compound	symmetry	functional	result
SnBi	P63/mmc	r2SCAN+rVV10	shear elastic modulus 12 GPa; Young's modulus 31 GPa
RbScO(CN2)	P4/nmm	r2SCAN+rVV10	ΔH_f -1.53 eV/atom
YSbTe	P4/nmm	r2SCAN meta-GGA	shear elastic modulus 30 GPa; Young's modulus 79 GPa
CaN4	Cmmm	r2SCAN meta-GGA	shear elastic modulus 14 GPa; Young's modulus 38 GPa